First-principles data

When Rh(C₂H₄)₂(2,4-pentanedionate) adsorbed on Rh(111) with a precoverage of 6.4 CH₃ per nm² (1.57 nm² cell, acac: acetylacetonate) is calculated with rev-vdW-DF2 (remark: a rough estimate, and no saddle; the path's top lies elsewhere), the energy barrier for the molecule to penetrate the adlayer, relative to the gas phase is 0.67 eV.

We ran r2SCAN + T-matrix and Boltzmann transport on interstitial Al in wurtzite GaN (space group P63mc) (charge +1, no free-carrier scattering, 1e20 defects/cm³) (remark: this method missed its lab check on dopants that give free carriers; the defect's scattering is probably a little low) and found that its lattice thermal conductivity perpendicular to the c axis at 300 K is 85.2 W/mK and its lattice contribution to the thermal conductivity in the c direction at 300 K is 84.6 W/mK.

When the reaction N2H4* → 2 NH2* on Ru(0001) precovered with 1.9 chd per nm² (1.59 nm² cell, chd: 1,3-cyclohexadiene) is calculated with harmonic transition-state theory on r2SCAN+rVV10//rev-vdW-DF2 (remark: the same calculation in rev-vdW-DF2 missed its lab check on clean surfaces' barriers; any barrier to entering the layer is left out), the log10 of the reactive sticking probability at 300 °C, assuming no blocking by the layer is 0.0.

We ran r²SCAN on a Ga atom (bonded to 4 O; 3.21 Å from the defect) at an O vacancy (charge +2; the missing O was bonded to 2 In and 1 Ga; nearest metals In at 2.3 Å, In at 2.3 Å, Ga at 3.2 Å, Ga at 3.3 Å and Ga at 3.3 Å) in In-Ga-Zn oxide (amorphous, 1:1:2 metal atomic ratio) (remark: not checked against measurements; a learned potential made the glass; includes a lasting rearrangement of the glass; without the cell's charged background, about 0.2 eV higher per unit of positive charge; with the core hole its sign may differ) and found that its initial-state Ga 1s core-level binding energy shift relative to the Ga average in the defect-free film is 0.29 eV and its Ga 1s binding energy shift in the initial-state approximation, relative to the same atom without the defect is 0.30 eV.